DFT results

With r2SCAN meta-GGA, we obtain for CuAg3Ge2S6 (P1) a mean nearest-neighbour (NN) distance of silver for a coordination number of 4 of 2.541 Å.
Calculations on Ba4LiAg3Hf2S10 (P1) with DFT (PBEsol) yield a mean nearest-neighbour (NN) distance of silver for a coordination number of 4 of 2.517 Å.